r2SCAN+SOC run on TiWPt2Si4 (P4/mmm, tetragonal) finished: density of states N(E) averaged over approximately EF ± 0.4 eV = 0.438 states/eV per atom
r2SCAN+SOC run on Ta4AlC3 (P63/mmc, hexagonal), Mg_Ta center (6-fold site), 12.5% Mg-doped finished: density of states N(E) averaged over approximately EF ± 0.4 eV = 0.238 states/eV per atom
DFT-r2SCAN run on YGaGe (P3m1, trigonal), V_Ge (q = 0) center, 24-atom simulation cell finished: density of states N(E) averaged over approximately EF ± 0.4 eV = 0.316 states/eV per atom
DFT-PBEsol run on Fe2PtNi (I4/mmm, tetragonal) finished: density of states N(E) averaged over approximately EF ± 0.4 eV = 0.807 states/eV per atom, near-EF spin polarization = -21.49 %, highest spin magnetic moment among all atomic sites = 2.729 μ_B
MGGAC run on MgWPd6 (P4/mmm, tetragonal), Mg_Pd (q = 0) center (next to 2 Mg, 8 Pd and 2 W), 32-atom simulation cell finished: density of states N(E) averaged over approximately EF ± 0.4 eV = 0.537 states/eV per atom
OFR2 run on HfTe (P4/nmm), Bi substituting for Hf, 1 in 16 finished: density of states N(E) averaged over approximately EF ± 0.4 eV = 0.547 states/eV per atom
DFT-r2SCAN run on ZrTa3Nb4 (P4/mmm, tetragonal) finished: density of states N(E) averaged over approximately EF ± 0.4 eV = 1.435 states/eV per atom
LDA (VWN) run on YPb3 (Pm-3m, cubic), Ca_Y center, 25% Ca-doped finished: density of states N(E) averaged over approximately EF ± 0.4 eV = 0.548 states/eV per atom
TASK run on MgMoPt6 (P4/mmm, tetragonal), V_Pt (q = 0) center (next to 4 Mo and 8 Pt), 32-atom simulation cell finished: density of states N(E) averaged over approximately EF ± 0.4 eV = 0.601 states/eV per atom
HSE12 run on Pt2AuTe3 (P-3m1), Se substituting for Te, 1 in 18 finished: density of states N(E) averaged over approximately EF ± 0.4 eV = 0.252 states/eV per atom
SOGGA run on Cu4BiP10 (R3m, rhombohedral), Sn_Bi center, sublattice concentration 1/4 finished: density of states N(E) averaged over approximately EF ± 0.4 eV = 0.153 states/eV per atom
vdW-DF2 run on MgOsO4 (P2/c, monoclinic) finished: density of states N(E) averaged over approximately EF ± 0.4 eV = 0.598 states/eV per atom
r2SCAN+rVV10 run on Ti2SiSb3 (P-4m2, tetragonal), Bi_Sb center (9-fold site), sublattice concentration 1/12 finished: density of states N(E) averaged over approximately EF ± 0.4 eV = 0.382 states/eV per atom
DFT-HSE06 run on Sr2Hg4In2BiSb (Cm, monoclinic) finished: density of states N(E) averaged over approximately EF ± 0.4 eV = 0.197 states/eV per atom
BEEF-vdW run on LiCo2O4 spinel, Li_Co (q = 0) center, 28-atom simulation cell finished: density of states N(E) averaged over approximately EF ± 0.4 eV = 0.579 states/eV per atom, near-EF spin polarization = -67.85 %, net magnetic moment of the simulation cell (spin only) = 6 μ_B, highest spin magnetic moment among all atomic sites = 0.691 μ_B
optB88-vdW run on Au3In3BiSb2 (P3m1, trigonal) (remark: doubtful) finished: density of states N(E) averaged over approximately EF ± 0.4 eV = 0.430 states/eV per atom
DFT-r2SCAN run on ordered Sr0.25Ca0.75Zn2 (P3m1, trigonal), V_Zn (q = 0) center (site 4 of 4), 36-atom simulation cell finished: density of states N(E) averaged over approximately EF ± 0.4 eV = 0.450 states/eV per atom
DFT-r2SCAN run on SrNiAl2 (R3m, rhombohedral) finished: density of states N(E) averaged over approximately EF ± 0.4 eV = 0.545 states/eV per atom
HISS run on Co7Al (Fm-3m, cubic) finished: density of states N(E) averaged over approximately EF ± 0.4 eV = 0.263 states/eV per atom, near-EF spin polarization = -17.74 %, highest spin magnetic moment among all atomic sites = 1.743 μ_B
DFT-PBEsol run on Mo3FeS4 (P-1, triclinic) finished: density of states N(E) averaged over approximately EF ± 0.4 eV = 0.491 states/eV per atom, near-EF spin polarization = -19.57 %, highest spin magnetic moment among all atomic sites = 2.845 μ_B
DFT-r2SCAN run on BaAg3Te3 (R-3, rhombohedral) finished: density of states N(E) averaged over approximately EF ± 0.4 eV = 0.594 states/eV per atom
DFT-PBEsol run on NiAs-type SnCu, Si_Sn center, sublattice concentration 1/16 finished: density of states N(E) averaged over approximately EF ± 0.4 eV = 0.338 states/eV per atom
DFT-HSE06 run on HfTi4Mo3Si8 (Pmm2, orthorhombic), In_Si center (site 2 of 4), sublattice concentration 1/16 finished: density of states N(E) averaged over approximately EF ± 0.4 eV = 0.392 states/eV per atom
r2SCAN+D3(BJ) run on Ta2CuS4 (P3m1, trigonal), Br_S center (site 4 of 4), sublattice concentration 1/16 finished: density of states N(E) averaged over approximately EF ± 0.4 eV = 0.294 states/eV per atom